Simulation summary

Compound & Space group & Case & Functional & Remark & Result \\
\hline
near-interface Si dangling bond with three N back-bonds at Si3N4 on both polar faces of Al0.25Ga0.75N & - & 5.1 Å into the amorphous Si3N4 from interface 2, the N face, (000-1), of Al0.25Ga0.75N against Si3N4, total charge 0, reaction: Si• + H2 → Si-H + H & hybrid DFT (HSE06) & one path at one site in one model; not checked against measurements & energy of the initial state relative to the neutral dangling bond alone and H2 in the gas 0.41 eV; energy of the transition state relative to the neutral dangling bond alone and H2 in the gas 0.86 eV; energy of the final state relative to the neutral dangling bond alone and H2 in the gas 0.72 eV; reaction energy from separated reactants to separated products 0.53 eV \\
hexagonal La2O3 & P-3m1 & Zn on La's site, net spin 0 μB at charge -1 and 1 μB at charge -2 & hybrid DFT (HSE06) & one charge is never the lowest (negative U); one vibration describes it poorly; from an extrapolated curve; such barriers missed their lab check, and real ones can be far lower & classical capture barrier from the configuration-coordinate curves (electron capture at charge -1) 0.25 eV; Marcus capture barrier (electron capture at charge -1) 0.21 eV \\
bare Ta(110) surface & - & ordered monolayer of the phosphonic acid C12H27O3P (R-PO(OH)2 → RPO3* + H2, R = dodecyl), 5.21 molecules per nm², 2 per cell & r2SCAN+rVV10 on rev-vdW-DF2 geometries & this kind of calculation missed its lab check; such changes were mostly too negative & change in work function on coating -3.17 eV \\
single F atom inserted into amorphous Mo2C & - & in one cell, at the most stable site, with nearby atoms Mo 2.15, Mo 2.16, Mo 2.37 Å away & DFT (r2SCAN) & a most stable site has a host atom moved to another place, and a lower one may have been missed; a learned potential made the glass & vibrational frequency of F in the fixed host (lowest of three modes) 204 cm⁻¹; vibrational frequency of F in the fixed host (middle of three modes) 279 cm⁻¹; vibrational frequency of F in the fixed host (highest of three modes) 427 cm⁻¹ \\
gas-phase reaction Ir(triaz)3 → Ir(triaz)2 + triaz & - & triaz: 1,3-diisopropyltriazenido & a collision-limit estimate on r2SCAN-D4//PBE0-D3(BJ) & not checked against measurements & log10 of an upper bound on the high-pressure rate constant in s⁻¹ (200 °C) -7.1; log10 of an upper bound on the high-pressure rate constant in s⁻¹ (300 °C) -1.9; log10 of an upper bound on the high-pressure rate constant in s⁻¹ (400 °C) 1.7 \\
N interstitial in a TiN(111)/amorphous HfO2/TiN(111) stack containing 5.2 additional O per nm² & - & 1.6 Å from the electrode's outer plane at interface 1, 8.6×10¹³ per cm² & hybrid DFT (HSE06) & one site in one model; the defect moves or rebonds away from this site; includes a wider rearrangement of the stack; run without spin; not checked against measurements & formation energy at the electrode's Fermi level (against N2 molecules) -3.63 eV \\
cluster of 4 In atoms on the bare monoclinic HfO2(-111) surface & - & lowest heaped or upright form & r2SCAN+rVV10 & - & shortest In-In distance within the cluster 2.87 Å; shortest distance to a surface O atom 2.17 Å; net Bader charge on the cluster 0.44 e; net Hirshfeld spin moment on the cluster 0.0 μB; adhesion energy against the free cluster frozen in this shape (positive if bound) 3.18 eV \\
amorphous oxide of In and Zn in the atomic ratio 2:1 & - & O atom (bonded to 3 In; to 4 In without the defect; 1.77 Å from the defect) at interstitial H (charge +1; as a hydroxyl; nearest metals In at 2.4 Å, In at 2.7 Å, In at 2.8 Å, In at 2.9 Å and In at 3.3 Å) & LAK on r2SCAN geometries & such values missed their lab check; a learned potential made the glass & quadrupole coupling C_Q of ¹⁷O 2.81 MHz \\